Computed values

Calculations on Ni5InGa2 (I4/mmm, No. 139) with r²SCAN yield a reflectance at 450 nm of 38 %, a reflectance at 550 nm of 53 %, a reflectance at 633 nm of 60 % and a reflectance at 650 nm of 61 %.